When a Ga atom (bonded to 3 N at 1.95 to 2.00 Å; 1.9 Å from the defect's centre; 4.1 Å into the GaN from the interface at the N face (000-1) of GaN) at an N vacancy (charge 0; spin moment 1 μB; 3.6 Å into the GaN from the interface at the N face (000-1) of GaN) in a stack of epitaxial Al$_{0.25}$Ga$_{0.75}$N constrained to the in-plane lattice of its GaN(0001) substrate is calculated with PBEsol ΔSCF on HSE06 geometries (remark: atoms' shifts narrowly missed their lab check; one small model of the interface; the alloy is an ordered stand-in; includes a move of the unpaired electrons, which photoemission may not show), the final-state (screening) part of the Ga 2p shift (relative to the mean line inside the GaN without the defect) is -0.58 eV.